Calculated properties

[PBEsol on HSE06 geometries] monoclinic Ga2O3, fluorine–lithium complex (FO–LiGa), charge 0, spin 1/2, on the Ga site with 4 O at a mean 1.84 Å and the O site with 3 Ga at a mean 1.91 Å, about C1 symmetry, nucleus: Ga with 4 O at 1.83 to 1.86 Å, 3.33 Å from the atom with the most spin (remark: the isotropic part lacks core polarization): A_iso(⁶⁹Ga) = -19.6 MHz, axial hyperfine coupling constant b of ⁶⁹Ga (with A∥ = a + 2b) = 0.64 MHz